amorphous indium gallium zinc oxide with an atomic ratio of In:Ga:Zn = 1:3:6, Ga atom (bonded to 4 O; 3.75 Å from the defect) at interstitial H (charge +1; as a hydroxyl; nearest metals Ga at 2.4 Å, Zn at 2.4 Å, Ga at 2.6 Å, In at 2.9 Å and Ga at 3.1 Å) by r2SCAN (remark: such values missed their lab check; a learned potential made the glass) => quadrupole coupling C_Q of ⁷¹Ga -24.0 MHz, field-gradient asymmetry η 0.10
non-crystalline InGaZnO₄, Ga atom (bonded to 5 O; 3.95 Å from the defect) at interstitial H (charge -1; as H on metal; nearest metals Zn at 1.6 Å, Ga at 1.7 Å, Zn at 3.0 Å, Zn at 3.2 Å and Ga at 3.3 Å) by r2SCAN (remark: such values missed their lab check; a learned potential made the glass; usually not the lowest form at this charge) => quadrupole coupling C_Q of ⁷¹Ga 14.4 MHz, field-gradient asymmetry η 0.48
amorphous indium gallium zinc oxide with an atomic ratio of In:Ga:Zn = 4:1:1, Ga atom (bonded to 5 O; 3.42 Å from the defect) at an O vacancy (charge 0; the missing O was bonded to 3 In and 1 Zn; nearest metals In at 1.7 Å, In at 2.1 Å, Zn at 2.3 Å, In at 2.4 Å and Zn at 3.3 Å) by HSE06 on r2SCAN geometries (remark: such values missed their lab check; a learned potential made the glass; it may ionize in a larger cell; the sign means little, as η is near 1) => quadrupole coupling C_Q of ⁷¹Ga 12.6 MHz
In-Ga-O in the amorphous phase (In:Ga at. ratio 1:2), Ga atom (bonded to 5 O at 1.83 to 2.12 Å), pristine, quenched model 1 by r2SCAN with semicore states (remark: such values missed their lab check; a learned potential made the glass) => quadrupole coupling C_Q of ⁷¹Ga -13.3 MHz
amorphous In-Ga-Zn oxide (In:Ga:Zn = 1:1:4), Ga atom (bonded to 4 O at 1.83 to 1.88 Å), defect-free, quenched sample 1 by r2SCAN with semicore states (remark: such values missed their lab check; a learned potential made the glass) => quadrupole coupling C_Q of ⁷¹Ga 14.8 MHz
amorphous indium gallium zinc oxide with an atomic ratio of In:Ga:Zn = 1:2:1, Ga atom (bonded to 4 O; 3.78 Å from the defect) at interstitial H (charge +1; as a hydroxyl; nearest metals Zn at 2.4 Å, Ga at 2.4 Å, In at 2.4 Å, Ga at 2.8 Å and In at 2.8 Å) by LAK on r2SCAN geometries (remark: such values missed their lab check; a learned potential made the glass) => quadrupole coupling C_Q of ⁷¹Ga 5.2 MHz
In-Ga-O in the amorphous phase (In:Ga at. ratio 1:5), Ga atom (neighbours O at 1.86, 1.86, 1.96, 2.01 and 2.02 Å; nearest metal Ga at 2.81 Å; 2.97 Å from the defect) at interstitial H (charge +1; as a hydroxyl; nearest metals Ga at 2.4 Å, Ga at 2.5 Å, In at 2.7 Å, Ga at 2.8 Å and Ga at 3.0 Å) by HSE06 on r2SCAN geometries (remark: such values missed their lab check; a learned potential made the glass) => quadrupole coupling C_Q of ⁷¹Ga -16.8 MHz, field-gradient asymmetry η 0.87
In-Ga-O in the amorphous phase (In:Ga at. ratio 2:1), Ga atom (bonded to 4 O; 2.86 Å from the defect) at interstitial H (charge -1; as H on metal; nearest metals Ga at 1.5 Å, Ga at 2.6 Å, Ga at 2.9 Å, In at 2.9 Å and In at 3.3 Å) by LAK on r2SCAN geometries (remark: such values missed their lab check; a learned potential made the glass; usually not the lowest form at this charge; includes a lasting rearrangement of the glass; the sign means little, as η is near 1) => quadrupole coupling C_Q of ⁷¹Ga 14.1 MHz
non-crystalline Ga₂O₃, Ga atom (bonded to 5 O; 2.86 Å from the defect) at interstitial H (charge -1; as H on metal; nearest metals Ga at 1.6 Å, Ga at 2.8 Å, Ga at 2.9 Å, Ga at 3.0 Å and Ga at 3.2 Å) by LAK on r2SCAN geometries (remark: such values missed their lab check; a learned potential made the glass; usually not the lowest form at this charge) => quadrupole coupling C_Q of ⁷¹Ga -11.4 MHz
amorphous indium gallium zinc oxide with an atomic ratio of In:Ga:Zn = 3:1:2, Ga atom (bonded to 4 O at 1.81 to 1.88 Å) (the lower in coupling of 2 such), pristine, quenched model 7 by r2SCAN (remark: such values missed their lab check; a learned potential made the glass) => quadrupole coupling C_Q of ⁷¹Ga 11.4 MHz, field-gradient asymmetry η 0.41
amorphous In-Ga-Zn oxide (In:Ga:Zn = 2:1:1), Ga atom (bonded to 4 O; to 5 O without the defect; 3.64 Å from the defect) at interstitial H (charge -1; as a hydroxyl; nearest metals Ga at 2.4 Å, Ga at 2.7 Å, In at 2.7 Å, Ga at 2.8 Å and Ga at 3.1 Å) by HSE06 on r2SCAN geometries (remark: such values missed their lab check; a learned potential made the glass; the structure isn't a minimum in HSE06; it may ionize in a larger cell; metals trap two of the electrons, and in HSE06 such forms are almost never as stable as charge +1) => quadrupole coupling C_Q of ⁷¹Ga 20.7 MHz
amorphous indium gallium zinc oxide with an atomic ratio of In:Ga:Zn = 1:4:1, Ga atom (bonded to 4 O; 2.92 Å from the defect) at an O vacancy (charge +2; the missing O was bonded to 1 In and 2 Ga; nearest metals Ga at 2.4 Å, In at 2.5 Å, Ga at 2.9 Å, Ga at 2.9 Å and Ga at 3.3 Å) by HSE06 on r2SCAN geometries (remark: such values missed their lab check; a learned potential made the glass) => quadrupole coupling C_Q of ⁷¹Ga 56.2 MHz
amorphous Ga-Zn oxide (Ga:Zn = 2:1), Ga atom (bonded to 5 O; 3.54 Å from the defect) at an O vacancy (charge +2; the missing O was bonded to 1 Ga and 2 Zn; nearest metals Ga at 1.9 Å, Zn at 2.9 Å, Ga at 2.9 Å, Zn at 3.0 Å and Zn at 3.1 Å) by LAK on r2SCAN geometries (remark: such values missed their lab check; a learned potential made the glass) => quadrupole coupling C_Q of ⁷¹Ga 11.3 MHz
amorphous indium gallium zinc oxide with an atomic ratio of In:Ga:Zn = 1:1:2, Ga atom (neighbours O at 1.83, 1.84 and 1.85 Å; H at 1.62 Å; nearest metal Ga at 3.08 Å; 1.62 Å from the defect) at an O vacancy holding one H (charge -1; as H on metal; the missing O was bonded to 2 Ga and 1 Zn; nearest metals In at 1.8 Å, Zn at 2.1 Å, Ga at 2.7 Å, In at 3.0 Å and Ga at 3.1 Å) by HSE06 on r2SCAN geometries (remark: such values missed their lab check; a learned potential made the glass; it may ionize in a larger cell; metals trap two of the electrons, and in HSE06 such forms are almost never as stable as charge +1) => quadrupole coupling C_Q of ⁷¹Ga -13.9 MHz, field-gradient asymmetry η 0.52
amorphous In-Ga-Zn oxide (In:Ga:Zn = 2:1:3), Ga atom (neighbours O at 1.84, 1.85 and 1.86 Å; H at 1.61 Å; nearest metal In at 3.03 Å; 1.61 Å from the defect) at an O vacancy holding two H (charge 0; as two H on metals; the missing O was bonded to 1 In, 1 Ga and 2 Zn; nearest metals Ga at 1.9 Å, Zn at 2.1 Å, Zn at 2.1 Å, In at 2.4 Å and Zn at 3.3 Å) by r2SCAN (remark: such values missed their lab check; a learned potential made the glass) => quadrupole coupling C_Q of ⁷¹Ga 14.2 MHz, field-gradient asymmetry η 0.75
amorphous indium gallium zinc oxide with an atomic ratio of In:Ga:Zn = 5:1:3, Ga atom (bonded to 4 O at 1.83 to 1.88 Å), pristine, quenched model 3 by r2SCAN with semicore states (remark: such values missed their lab check; a learned potential made the glass) => quadrupole coupling C_Q of ⁷¹Ga 6.9 MHz
In-Ga-O in the amorphous phase (In:Ga at. ratio 1:1), Ga atom (bonded to 4 O at 1.82 to 1.92 Å), pristine, quenched model 4 by r2SCAN (remark: such values missed their lab check; a learned potential made the glass) => quadrupole coupling C_Q of ⁷¹Ga -11.2 MHz, field-gradient asymmetry η 0.87
amorphous indium gallium zinc oxide with an atomic ratio of In:Ga:Zn = 2:2:1, Ga atom (bonded to 5 O at 1.86 to 2.06 Å) (the 3rd highest in coupling of 3 such), pristine, quenched model 5 by r2SCAN with semicore states (remark: such values missed their lab check; a learned potential made the glass; the sign means little, as η is near 1) => quadrupole coupling C_Q of ⁷¹Ga -13.7 MHz
amorphous In-Ga-Zn oxide (In:Ga:Zn = 1:3:2), Ga atom (bonded to 4 O; 3.85 Å from the defect) at an O vacancy holding one H (charge -1; as H on metal; the missing O was bonded to 2 Ga and 1 Zn; nearest metals Zn at 1.2 Å, Ga at 1.8 Å, Ga at 2.2 Å, Zn at 3.1 Å and Zn at 3.6 Å) by HSE06 on r2SCAN geometries (remark: such values missed their lab check; a learned potential made the glass; metals trap two of the electrons, and in HSE06 such forms are almost never as stable as charge +1; includes a lasting rearrangement of the glass) => quadrupole coupling C_Q of ⁷¹Ga -23.6 MHz
Ga-Zn-O in the amorphous phase (Ga:Zn at. ratio 5:1), Ga atom (bonded to 4 O; 3.31 Å from the defect) at an O vacancy holding one H (charge -1; as H on metal; the missing O was bonded to 3 Ga; nearest metals Ga at 1.5 Å, Ga at 1.7 Å, Ga at 1.9 Å, Ga at 3.3 Å and Ga at 3.5 Å) by HSE06 on r2SCAN geometries (remark: such values missed their lab check; a learned potential made the glass; metals trap two of the electrons, and in HSE06 such forms are almost never as stable as charge +1) => quadrupole coupling C_Q of ⁷¹Ga 24.2 MHz
amorphous indium gallium zinc oxide with an atomic ratio of In:Ga:Zn = 2:3:1, Ga atom (bonded to 5 O at 1.88 to 2.08 Å), pristine, quenched model 1 by r2SCAN (remark: such values missed their lab check; a learned potential made the glass) => quadrupole coupling C_Q of ⁷¹Ga 16.2 MHz, field-gradient asymmetry η 0.45
amorphous indium gallium zinc oxide with an atomic ratio of In:Ga:Zn = 3:2:1, Ga atom (bonded to 4 O; to 5 O without the defect; 2.13 Å from the defect) at an O vacancy (charge 0; the missing O was bonded to 2 In and 2 Ga; nearest metals In at 2.1 Å, In at 2.1 Å, Ga at 2.1 Å, Ga at 2.4 Å and In at 3.5 Å) by HSE06 on r2SCAN geometries (remark: such values missed their lab check; a learned potential made the glass) => quadrupole coupling C_Q of ⁷¹Ga 10.6 MHz
Ga-Zn-O in the amorphous phase (Ga:Zn at. ratio 1:1), Ga atom (bonded to 4 O; 3.99 Å from the defect) at an O vacancy (charge 0; the missing O was bonded to 2 Ga and 1 Zn; nearest metals Zn at 1.6 Å, Ga at 1.6 Å, Ga at 2.7 Å, Zn at 3.7 Å and Ga at 3.7 Å) by HSE06 on r2SCAN geometries (remark: such values missed their lab check; a learned potential made the glass) => quadrupole coupling C_Q of ⁷¹Ga 22.2 MHz
amorphous indium gallium zinc oxide with an atomic ratio of In:Ga:Zn = 2:1:2, Ga atom (bonded to 4 O; to 5 O without the defect; 2.93 Å from the defect) at interstitial H (charge +1; as a hydroxyl; nearest metals In at 2.5 Å, Ga at 2.7 Å, In at 2.7 Å, In at 2.9 Å and Ga at 2.9 Å) by LAK on r2SCAN geometries (remark: such values missed their lab check; a learned potential made the glass) => quadrupole coupling C_Q of ⁷¹Ga -22.9 MHz